Crystal & Space group & Functional & Result \\
\hline
Cs₂SrPbF₆ & Fm3̄m & r2SCAN meta-GGA & electrons per atom (filled shells, Cs 5p) 5.9; band centre from the valence band top (filled shells, Cs 5p) -6.89 eV; electrons per atom (filled shells, Pb 6s) 1.9; band centre from the valence band top (filled shells, Pb 6s) -4.39 eV; electrons per atom (filled shells, Pb 6p) 0.7; band centre from the valence band top (filled shells, Pb 6p) -3.43 eV \\
Cu5Zn2Ge & I4/mmm & r2SCAN meta-GGA & states at the Fermi level 0.24 per eV per atom \\
Hf₃SnB & Cmcm & r2SCAN meta-GGA & resistivity times mean free path along worst axis 29.2 ×10⁻¹⁶ Ω m² \\
IrIn2Sn & Cmcm & r2SCAN meta-GGA & electrons per atom (filled shells, Ir 5d) 8.2; band centre from the Fermi level (filled shells, Ir 5d) -2.71 eV; electrons per atom (filled shells, In 5s) 1.1; band centre from the Fermi level (filled shells, In 5s) -5.80 eV; electrons per atom (filled shells, In 5p) 2.1; band centre from the Fermi level (filled shells, In 5p) -3.87 eV \\